Computed values

SrRuNiO6 in P312, (11-20) surface, 7.5 Å film
functional: GGA-PBEsol
electron affinity (EA): 6.0 eV

YNbSn in P4/nmm
functional: PBEsol+DMFT
long-time d-shell moment in the paramagnet (maximum over sites): 0.123 μB
maximum equal-time d-shell moment: 1.752 μB
quasi-particle mass in units of the bare band mass: 1.050

Rb4AuICl2 in P2/m, V_Au× defect, 32-atom simulation cell
functional: PBE0
computed largest spacing between adjacent energy levels near the Fermi level: 3.028 eV
computed electronic gap between occupied and empty levels: 1.298 eV
total magnetization of the cell: 1 μB
highest spin moment of any atom: 0.009 μB

Sr2ZrTiO6 in C2/m, Ti_Sr× defect, 30-atom simulation cell
functional: r2SCAN+rVV10
total magnetization of the cell: 2 μB
highest spin moment of any atom: 0.791 μB

Fr2ThI6 in P-3m1, (10-10) surface, 21.8 Å film
functional: HSE
average nearest-neighbor distance ⟨dNN⟩: 3.306 Å
z_max − z_min of the slab's atomic positions: 20.00 Å
shortest interatomic contact: 3.038 Å

SrCa3Rh in P-1, V_Ca× defect (10-fold site), 30-atom simulation cell
functional: r²SCAN
electronic DOS in a window of about ±0.4 eV centered on the Fermi energy: 0.659 states/eV per atom

ZrTi2PtSi4 in Pm, Ag_Pt defect, substitution level 1/4
functional: GGA-PBEsol
substitution energy E_sub: 1.5 eV

RuCo2Ni2RhAl6 in Pmm2
functional: MACE-MPA-0 (machine-learned potential)
incompressibility: 184 GPa